Calculated properties

defect complex of Sn_In and H near the interface of amorphous HfO2 on amorphous In2O3, at a depth of 3.0 Å in amorphous In2O3 from interface 1 by hybrid DFT (HSE06) (remark: one site in one model; a metastable level; the glass itself may hold the carrier; this method missed its lab check) -> (+3/+2) charge transition level above the VBM of amorphous In2O3 0.21 eV